First-principles data

Q: What does r²SCAN+SOC give for a Si-on-Cu substitution in AsCu3S4 in P-43m (1 out of 12)?
A: The density of states within about 0.4 eV of the Fermi level is 0.366 states/eV per atom.

Q: What does PBEsol+DMFT give for Co3Ti4 in R-3?
A: The largest lasting moment of a d shell in the paramagnet is 0.414 μB and the largest instantaneous moment of a d shell is 1.722 μB.

Q: What does DFT (PBEsol) give for a (11-20) slab of F6InMnV in P312 (11.0-Å-thick slab)?
A: The surface energy is 0.39 J/m².

Q: What does AM05 give for a Bi-on-Te substitution (site 7 of 8) in Hg10SSeTe8 in P1 (1 out of 16) (remark: doubtful: the moment doesn't fit the electron count, so bands are partly filled on this k-mesh)?
A: The net spin moment of the cell is 0.556 μB and the largest spin moment on one atom is 0.100 μB.

Q: What does r²SCAN+SOC give for FeNS in Pmn21?
A: The net moment is 0.28 μB per atom.

Task: estimate the HSE06+SOC result for the neutral O interstitial in CaCdI4 in C2/m (calculated in a cell of 36 atoms).
Answer: computed widest gap near the Fermi level 2.806 eV and computed gap between filled and empty levels 2.806 eV

Task: estimate the DFT (PBEsol) result for Ag3Pt2 in I4/mmm (remark: without LO-TO splitting).
Answer: top optical phonon 185 cm⁻¹

Task: estimate the r2SCAN meta-GGA result for a Hg-on-In substitution in InTa7 in Cmmm (16.7% Hg-doped).
Answer: density of states within about 0.4 eV of the Fermi level 0.804 states/eV per atom

Task: estimate the r2SCAN meta-GGA result for a neutral missing In atom (site 1 of 4) in AlIn4P4Sb in Cm (relative to the pure elements, supercell of 30 atoms).
Answer: defect formation energy 4.28 eV

Q: What does DFT (PBEsol) give for a Rh-on-Ru substitution in Co3MoRu3W in P-6m2 (1 out of 9)?
A: The density of states within about 0.4 eV of the Fermi level is 0.889 states/eV per atom.

Task: estimate the TM result for a (100) slab of C2CaRu2 in I4/mmm (7.5-Å-thick slab).
Answer: work function 4.40 eV

Task: estimate the r²SCAN+D3(BJ)-ATM result for Ti2Nb3N5 in C2/m.
Answer: density of states within about 0.2 eV of the Fermi level 0.417 states/eV per atom

Task: estimate the SevenNet-0 (machine-learned potential) result for AlCo12GaTa2 in I4/mmm.
Answer: volume 11.7 Å³ per atom

Task: estimate the r2SCAN meta-GGA result for a (11-20) slab of cesium nickel tribromide (CsNiBr3) in P63/mmc (7.4-Å-thick slab).
Answer: ionization potential 5.95 eV

Q: What does HSE06+D3 give for a free-standing 2D crystal of Br2CY2 in R-3m (2-layer slab)?
A: The mean electron mass is 0.37 electron masses.

Q: What does DFT (PBEsol) give for FMnRaSb in P4/nmm (remark: not the ground state)?
A: The density of states within about 0.2 eV of the Fermi level is 0.554 states/eV per atom, the spin polarisation near the Fermi level is -5.77 %, the shear modulus (Hill average) is 16.34 GPa, the Young's modulus (Hill average) is 43.64 GPa, the elastic constant C11 is 78.57 GPa and the elastic constant C12 is 20.49 GPa.